{"compound": "TiC", "space_group": "P3m1", "method": "rSCAN", "remark": "doubtful: it includes the strain energy of another functional's geometry", "enthalpy of formation [eV/atom]": -0.1, "measured": "TiC (Fm-3m): formation enthalpy = -0.952 eV/atom (298 K, composition close to stoichiometric)"}
{"compound": "C4GeSi5", "space_group": "P3m1", "method": "DFT (r2SCAN)", "enthalpy of formation [eV/atom]": 0.0}
{"compound": "HfPtSe4", "space_group": "C2/m", "method": "r2SCAN+rVV10", "remark": "doubtful: it includes the strain energy of another functional's geometry", "enthalpy of formation [eV/atom]": -0.9}
{"compound": "Ba2HfO6Pb", "space_group": "P4/mmm", "method": "DFT (r2SCAN)", "enthalpy of formation [eV/atom]": -2.8}
{"compound": "BaPbTiO4", "space_group": "I4mm", "method": "DFT (r2SCAN)", "enthalpy of formation [eV/atom]": -2.7}
{"compound": "Sn2Sr", "space_group": "P4332", "method": "DFT (r2SCAN)", "remark": "doubtful: it includes the strain energy of another functional's geometry", "enthalpy of formation [eV/atom]": -0.5}
{"compound": "B2 TiZn", "space_group": "Pm-3m", "method": "AM05", "enthalpy of formation [eV/atom]": -0.2}
{"compound": "I6SbY", "space_group": "R3", "method": "PBE+D3(BJ)", "enthalpy of formation [eV/atom]": -1.2}
{"compound": "Hf2Pt3S2Se8", "space_group": "P-3m1", "method": "DFT-LDA", "remark": "doubtful: it includes the strain energy of another functional's geometry", "enthalpy of formation [eV/atom]": -0.8}
{"compound": "AsGaIn2Sb2", "space_group": "Imm2", "method": "DFT (r2SCAN)", "enthalpy of formation [eV/atom]": -0.3}
{"compound": "Zr3Nb2O10", "space_group": "C2/m", "method": "MACE-MPA-0 (machine-learned potential)", "enthalpy of formation [eV/atom]": -3.0}
{"compound": "Mg2InVO6", "space_group": "Cc", "method": "DFT (r2SCAN)", "enthalpy of formation [eV/atom]": -2.5}